DFT results

When GaB₅N₃P₃ [Amm2, no. 38] (pressurized to 0.5 GPa) is calculated with PBE+D3(BJ), the average volume per atom is 12.8 Å3/atom.